diamond cubic Si in #227, (Au(Si)–Sb(Si)) defect complex, charge -1, spin 1/2, about Cs symmetry, nucleus: Au with 3 Si at 2.35 to 2.37 Å and 1 Sb at 2.64 Å, part of the defect and with the most spin
functional: hybrid DFT (HSE06)
remark: transition-metal guests' couplings missed their lab check; the orbital term is left out, and may be large
isotropic part of the ¹⁹⁷Au hyperfine tensor: -41.5 MHz
dipolar part T of the ¹⁹⁷Au hyperfine coupling (A∥ = a_iso + 2T): 20.4 MHz